Computed values

At the evGW0 level, CdCN₂ in #166 shows a theoretical energy band gap of 4.4 eV.
According to r2SCAN, Zr2Si in I4/mcm has an electrical resistivity due to phonon scattering at 300 K along the least resistive direction of 12.04 μΩ·cm.
According to HSE06, HgMgSi₂P₄ in #82 has a N_v*K* for holes (HSE06) of 1.8, a HSE06 hole effective mass along the lightest direction of 0.79 m_e, a maximum effective mass of holes over all directions with the HSE06 hybrid functional of 0.83 m_e, a min[E_VB1(k) − E_VB2(k)] for the top two valence bands near the VBM (HSE06) of 0.09 eV, an assured HSE06 complexity factor for holes of 1.1 and an assured hole density-of-states effective mass (HSE06) of 0.74 m_e.
At the r2SCAN level, beta-VLi₃O₄ shows an incompressibility of 70 GPa.
According to r2SCAN, GaPt₅Mn₂ in #65 has a volumetric mass density of 16.10 g cm⁻³, an energy above the convex hull of competing phases of -31 meV per atom, an energy of cohesion of 5.36 eV atom⁻¹ and a D(E_F) of 0.28 per eV per atom.
At the r2SCAN+U level, NiAsO3 in P21/c shows a volumetric mass density of 5.01 g cm⁻³ and an energy above the convex hull of competing phases of 104 meV per atom.
At the Boltzmann equation in r2SCAN level, Sn₃Zn₃Cu₆Se₄S₈ in #8 shows a lattice thermal conductivity anisotropy ratio κ_max/κ_min at 300 K (BTE, r2SCAN) of 1.29, a smallest principal value of the lattice thermal conductivity tensor at 300 K from the Boltzmann transport equation with r²SCAN of 5.96 W/mK, a mean fractional phonon linewidth ⟨Γ/ω⟩ at T = 300 K from r²SCAN of 2.3 % and a r2SCAN BTE lattice thermal conductivity at 300 K, averaged over x, y and z of 6.79 W/mK.
According to r2SCAN, a Ga₂Ir₂Y(104) slab in #129 has an E_surf of 1.6 J m⁻².